Simulation summary

formula; symmetry; theory; result
PbBaF₄; R3̄m; r²SCAN; "volumetric mass density 6.28 g/cm3; signed distance to the hull of all other phases (positive above) 6 meV/atom; cohesive energy per atom 4.76 eV/atom"
LiCaClF2; P4/nmm; HSE; theoretical band gap 7.10 eV